Simulation summary

According to DFT-PBEsol, Sr3Al2In4 (C2/m) has a θ_D from elastic constants of 246.7 K.
At the DFT-PBEsol level, Ta5W4Co (P4/mmm) shows a min. optical phonon freq. at Γ (imag. as negative) of 39.30 cm^-1.
At the DFT-PBEsol level, Ga3AlN4 (P3m1) (+1.6% uniaxial strain along [0001]) shows a computed E_gap of 2.12 eV. In experiments on Al0.25Ga0.75N (alloy), the optical gap is 4.2 eV (film, nanostructure, 10 K, approximate absorption edge, waveguide layer in GaN quantum dot heterostructure, photoluminescence excitation).
At the MS-PBEl level, CoPd2Ni2 (I4mm) shows a magnetization M of 0.83 μ_B/atom.
At the r2SCAN+rVV10 level, Fe2Pt5Zn (I4/mmm) (spins ferromagnetic) shows a density of electronic states g(E) within roughly 0.4 eV on either side of the Fermi level of 0.638 states/eV per atom, a spin polarization near the Fermi level of -21.65 % and a largest on-site spin moment of 3.301 Bohr magnetons.
According to DFT-HSE06, Cu3NS4 (I-42m) (on the lattice of Cu3BS4) (remark: doubtful) has a computed E_gap of 0.92 eV.
According to DFT-r2SCAN, Ta4TiNbFe2 (P4/mmm) has a magnetization M of 0.13 μ_B/atom.
According to rev-vdW-DF2, WMo3S2Se6 (P3m1) has a formation energy from the elements of -0.73 eV/atom.
At the DFT-PBEsol level, Zn2MoO4 (C2/c) (+1.2% uniaxial strain along [010]) shows a harmonic average of the effective mass of holes over crystal directions of 0.312 m₀, a strain energy per atom of 0.279 meV atom⁻¹ and a uniaxial normal stress (compression negative) of 0.850 GPa.
At the HSE06+BSE level, Na3CrH6 (C2/m) (-1.5% biaxial strain in the (001) plane, other dimensions held) shows a median ħω of optical transitions of 6.129 eV.
According to DFT-PBEsol, Y4BiS3 (I4/mmm) has a density of electronic states g(E) within roughly 0.2 eV on either side of the Fermi level of 0.426 states/eV per atom, a Hill-averaged shear modulus G_H of 41.57 GPa, an E_Hill of 107.2 GPa, a second-order elastic constant C11 of 207.0 GPa, a second-order elastic constant C12 of 21.04 GPa and a second-order elastic constant C13 of 22.06 GPa.
At the DFT-r2SCAN level, Ga4SbAs3 (Cmc21) shows a computed E_gap of 0.48 eV. Measurements on GaAs0.75Sb0.25 (alloy, F-43m) find a band gap of 1.08 eV (film, 300 K, photoemission).